First-principles data

B12Cu2Na2O21 [No. 15]; DFT-HSE06; computed band gap: 4.6 eV
O6PdSr2Ti [No. 87]; DFT-HSE06; computed band gap: 2.3 eV
Cl5FK2Re [No. 107]; r2SCAN+rVV10; computed band gap: 1.7 eV
C20H16N6O8S2 [P-1]; r2SCAN+rVV10; computed band gap: 1.5 eV
Hf4MnFe3 [P4/mmm]; DFT-r2SCAN; computed band gap: 0.0 eV
Cs2I6Re [No. 225]; r2SCAN+rVV10; computed band gap: 1.4 eV
Ca2FO6Ta2 [No. 227]; DFT-HSE06; computed band gap: 0.0 eV
AsCoO6Zn2 [No. 15]; DFT-HSE06; computed band gap: 4.2 eV